Simulation summary

[LAK on r²SCAN geometries] amorphous In-Zn oxide (In:Zn = 1:2), O atom (bonded to 4 In; 4.00 Å from the defect) at an O vacancy with one H 2.4 Å away (charge -1; as H on metal; the missing O was bonded to 2 In and 2 Zn; the metals nearest to the vacant site are In at 1.8 Å, Zn at 2.2 Å, In at 2.4 Å, Zn at 2.4 Å and Zn at 3.5 Å) (remark: such values missed their lab check; a learned potential made the glass; it may ionize in a larger cell; metals trap two of the electrons, and in HSE06 such forms are almost never as stable as charge +1): quadrupole coupling C_Q of ¹⁷O = 2.15 MHz
[HSE06 on r²SCAN geometries] a-InGaZnO4 at a low density of 5.24 g/cm³, O atom (bonded to 4 In; 2.84 Å from the defect) at an O vacancy with one H 2.5 Å away (charge -1; as H on metal; the missing O was bonded to 1 In and 2 Zn; the metals nearest to the vacant site are Zn at 1.2 Å, In at 1.9 Å, Zn at 2.8 Å, Ga at 3.1 Å and Ga at 3.4 Å) (remark: such values missed their lab check; a learned potential made the glass; metals trap two of the electrons, and in HSE06 such forms are almost never as stable as charge +1): quadrupole coupling C_Q of ¹⁷O = 2.41 MHz
[DFT-r2SCAN] a-InZnO (In:Zn = 1:3), O atom (bonded to 4 Zn at 1.94 to 2.10 Å), sample 6, generated by quenching, no defect introduced (remark: such values missed their lab check; a learned potential made the glass): quadrupole coupling C_Q of ¹⁷O = 2.30 MHz, field-gradient asymmetry η = 0.12
[DFT-r2SCAN] a-GaZnO (Ga:Zn = 1:1), O atom (bonded to 1 Ga and 2 Zn; 3.53 Å from the defect) at an O vacancy (charge 0; the missing O was bonded to 2 Ga and 2 Zn; nearest metals Ga at 1.2 Å, Ga at 1.6 Å, Zn at 2.4 Å, Zn at 2.4 Å and Zn at 3.4 Å) (remark: such values missed their lab check; a learned potential made the glass): quadrupole coupling C_Q of ¹⁷O = 5.03 MHz, field-gradient asymmetry η = 0.44
[HSE06 on r²SCAN geometries] amorphous In-Ga oxide (In:Ga = 3:1), O atom (neighbours Ga at 1.86 Å (which has 4 O), Ga at 1.94 Å (5 O), In at 2.23 Å (3 O); 2.61 Å from the defect) at an O vacancy with one H 2.6 Å away (charge -1; as H on metal; the missing O was bonded to 3 In; the metals nearest to the vacant site are In at 1.6 Å, In at 2.2 Å, In at 2.5 Å, In at 2.8 Å and Ga at 3.0 Å) (remark: such values missed their lab check; a learned potential made the glass; it may ionize in a larger cell; metals trap two of the electrons, and in HSE06 such forms are almost never as stable as charge +1): quadrupole coupling C_Q of ¹⁷O = 5.01 MHz, field-gradient asymmetry η = 0.30
[LAK on r²SCAN geometries] amorphous In-Ga oxide (In:Ga = 2:1), O atom (bonded to 1 In and 2 Ga; 3.23 Å from the defect) at interstitial H (charge -1; as a hydroxyl; nearest metals In at 2.6 Å, In at 2.6 Å, In at 2.6 Å, Ga at 2.8 Å and In at 2.9 Å) (remark: such values missed their lab check; a learned potential made the glass; it may ionize in a larger cell; metals trap two of the electrons, and in HSE06 such forms are almost never as stable as charge +1): quadrupole coupling C_Q of ¹⁷O = 4.58 MHz
[HSE06 on r²SCAN geometries] In-Ga-Zn oxide (amorphous, 2:1:3 metal atomic ratio), O atom (bonded to 1 In, 1 Ga and 1 Zn at 1.85 to 2.05 Å), sample 5, generated by quenching, no defect introduced (remark: such values missed their lab check; a learned potential made the glass): quadrupole coupling C_Q of ¹⁷O = 5.08 MHz
[HSE06 on r²SCAN geometries] amorphous In-Ga-Zn oxide (In:Ga:Zn = 5:1:6), O atom (bonded to 1 In and 2 Zn; to 2 In and 2 Zn without the defect; 3.75 Å from the defect) at interstitial H (charge -1; as a hydroxyl; nearest metals Zn at 2.4 Å, Zn at 2.4 Å, In at 2.6 Å, In at 2.7 Å and Ga at 3.1 Å) (remark: such values missed their lab check; a learned potential made the glass; it may ionize in a larger cell; metals trap two of the electrons, and in HSE06 such forms are almost never as stable as charge +1): quadrupole coupling C_Q of ¹⁷O = 4.59 MHz
[HSE06 on r²SCAN geometries] a-InZnO (In:Zn = 1:5), O atom (bonded to 4 Zn; 3.23 Å from the defect) at an O vacancy (charge +2; the missing O was bonded to 2 In and 2 Zn; nearest metals In at 2.4 Å, In at 2.5 Å, Zn at 2.6 Å, Zn at 2.6 Å and Zn at 3.4 Å) (remark: such values missed their lab check; a learned potential made the glass): quadrupole coupling C_Q of ¹⁷O = 2.47 MHz
[LAK on r²SCAN geometries] a-GaZnO (Ga:Zn = 5:1), O atom (bonded to 1 Ga and 2 Zn; to 2 Ga and 1 Zn without the defect; 3.75 Å from the defect) at an O vacancy (charge +2; the missing O was bonded to 2 Ga and 1 Zn; nearest metals Ga at 2.1 Å, Ga at 2.5 Å, Zn at 2.6 Å, Ga at 2.9 Å and Ga at 3.3 Å) (remark: such values missed their lab check; a learned potential made the glass; includes a lasting rearrangement of the glass; the sign means little, as η is near 1): quadrupole coupling C_Q of ¹⁷O = 4.17 MHz
[DFT-r2SCAN] In-Ga-Zn oxide (amorphous, 1:4:1 metal atomic ratio), O atom (bonded to 1 In and 2 Ga; 3.14 Å from the defect) at an O vacancy (charge 0; the missing O was bonded to 2 Ga and 1 Zn; nearest metals Zn at 1.3 Å, Ga at 1.5 Å, Ga at 2.9 Å, Ga at 3.2 Å and Ga at 3.3 Å) (remark: such values missed their lab check; a learned potential made the glass; the sign means little, as η is near 1): quadrupole coupling C_Q of ¹⁷O = 3.69 MHz, field-gradient asymmetry η = 1
[LAK on r²SCAN geometries] a-InGaO (In:Ga = 1:5), O atom (bonded to 1 In and 2 Ga; 3.01 Å from the defect) (the higher in coupling of 2 such) at interstitial H (charge -1; as H on metal; nearest metals Ga at 1.5 Å, In at 2.5 Å, Ga at 2.8 Å, Ga at 2.9 Å and Ga at 3.2 Å) (remark: such values missed their lab check; a learned potential made the glass; usually not the lowest form at this charge): quadrupole coupling C_Q of ¹⁷O = 5.33 MHz